| crystal | symmetry | case | functional | volume [Å³/atom] |
|---|---|---|---|---|
| Ga2SeS | P-3m1 | P-3m1 order with 0% unlike pairs | MACE-MPA-0+D3(BJ) (machine-learned potential) | 24 |